DFT results

We ran GGA-PBEsol on Sr3BaS4 [P4/mmm] and found that its static permittivity is 12.9.